DFT results

[ωB97X-D3(BJ)] gaseous Ta(NEt)Cl3⁺, doublet, cation of: trichloro(ethylimido)tantalum: distance between the tantalum and nitrogen atoms = 1.859 Å, shortest distance from the central tantalum atom to a ligand chlorine atom = 2.223 Å, longest Ta(center)–Cl(ligand) distance = 2.233 Å, smallest Cl–Ta–Cl bond angle = 110 °, max. bond angle Cl-Ta-Cl = 115 °, Cl-Ta-N bond angle (min.) = 107 °
[ωB97X-D3(BJ)] gaseous Ta(NtBu)Br3⁺, doublet, cation of: tribromo(tert-butylimido)tantalum: distance between the tantalum and nitrogen atoms = 1.844 Å, shortest distance from the central tantalum atom to a ligand bromine atom = 2.365 Å, longest Ta(center)–Br(ligand) distance = 2.377 Å, smallest Br–Ta–Br bond angle = 110 °, max. bond angle Br-Ta-Br = 114 °, Br-Ta-N bond angle (min.) = 105 °
[ωB97X-D3(BJ)] ligand-exchange reaction TaF5 + Al(N(CH3)2)3 → Ta(N(CH3)2)F4 + Al(N(CH3)2)2F in the gas phase: r(Ta–N) for the bond formed in the first product = 1.93 Å, Mayer bond order (MBO) of the newly formed Ta–N bond in the first product = 1.24, partial atomic charge (Hirshfeld) on Ta in product 1 = 0.91 e, r(Al–F) for the bond formed in the second product = 1.66 Å, Mayer bond order of the new Al-F bond in the second product = 1.05, Hirshfeld (stockholder) charge on the second product's Al atom = 0.64 e
[PBE0-D3(BJ)] gaseous Ta(NEt)(OEt)3: Ta-L bond length (L bound through N) = 1.768 Å, Ta-L bond length (L bound through O) = 1.897 Å, q_IAO of the central Ta = 1.60 e, atoms-in-molecules (AIM) charge of the central Ta atom = 2.75 e
[B3LYP-D4/C-PCM] the second transition state in the aqueous cleavage of the Ta-N bond of TaO(OH)2-NHTaO(OH)2 (a cluster model of the oxidised surface of a nitride of Ta) by HF with H3O⁺, 3 further explicit waters, etchant at 1 mol/L, its parts already together, a path on which the metal first binds the new group; at this point: Ta-N breaks: Ta(central)–N(leaving) bond length = 3.219 Å, imaginary frequency (absolute value) = 78 cm^-1
[ωB97X-D3(BJ)] gaseous Ta(NtBu)H2⁻, triplet, anion of: (tert-butylimido)dihydridotantalum (remark: a ground state's spin is unsure): distance between the tantalum and nitrogen atoms = 1.808 Å, centre-to-ligand Ta–H distance = 1.898 Å, ∠H–Ta–H = 122 °, H–Ta–N interatomic angle = 119 °
[B3LYP-D4/C-PCM] the first transition state in the aqueous cleavage of the Ta-N bond of TaO(OH)2-NHTaO(OH)2 (a cluster model of the oxidised surface of a nitride of Ta) by F⁻, 3 further explicit waters, etchant at 1 mol/L, a path on which the metal first binds the new group; at this point: Ta-F forms and H transfer: Ta(central)–N(leaving) bond length = 2.263 Å, imaginary frequency (absolute value) = 92 cm^-1, incipient Ta–F bond length = 2.961 Å, attack angle relative to the bond to the leaving group = 91 °